Calculated properties

r²SCAN+U gives NiSc2O3(O2) (C2/c, monoclinic) a density of 4.44 g/cm³ and an energy above competing phases of 178 meV/atom.